First-principles data

1. fluorite-type barium fluoride, K-on-Ba substitution (K_Ba), substituted fraction x = 1/8: r2SCAN meta-GGA substitution energy 7.26 eV
2. ZnCd3Te4 (space group P-43m), As-on-Te substitution (As_Te), substituted fraction x = 1/16: GGA-PBE substitution energy 1.34 eV
3. VTaO5 (space group Pnma), Mo-on-Ta substitution (Mo_Ta), substituted fraction x = 1/4: GGA-PBEsol (remark: doubtful) substitution energy 3.43 eV
4. Sn2Ge3Si3 (space group P3m1), Ga-on-Ge substitution (Ga_Ge) (site 3 of 3), substituted fraction x = 1/12: PBE+rVV10L (remark: doubtful: it includes the strain energy of another functional's geometry) substitution energy 0.08 eV
5. Nb4TaN5 (space group P-6m2), Ti-on-Ta substitution (Ti_Ta), substituted fraction x = 1/4: PET-MAD-S 1.6 (machine-learned potential) substitution energy -1.17 eV
6. Ti2AlN (space group P63/mmc), B substituting for N, 1 in 8: GGA-PBE (remark: doubtful: it includes the strain energy of another functional's geometry) substitution energy 2.72 eV
7. tungsten sulfoselenide (space group P3m1), Mo-on-W substitution (Mo_W) (next to 6 S), substituted fraction x = 1/12: rev-vdW-DF2 (remark: doubtful: it includes the strain energy of another functional's geometry) substitution energy -0.14 eV
8. trinickel silicide (space group Pm-3m), Sn-on-Si substitution (Sn_Si), substituted fraction x = 1/8: GGA-PBE substitution energy 1.46 eV